Calculated properties

Al1 As2 Ga2 Sb1 (C222) by optB88-vdW (remark: doubtful: it includes the strain energy of another functional's geometry) → energy of mixing ΔE_mix (reference states: Ga2AlSb3 and Ga2AlAs3, both in space group F222) 26.29 meV per atom